Crystal & Symmetry & Functional & Result \\
\hline
BaBeB$_2$O$_5$ & P2$_1$ & r2SCAN & enthalpy of formation -2.84 eV atom⁻¹ \\
PTeO3F3 & P41 & r2SCAN & theoretical density 3.02 g/cc; energy relative to the most stable decomposition products 6 meV per atom; cohesive energy of the solid 4.24 eV atom⁻¹ \\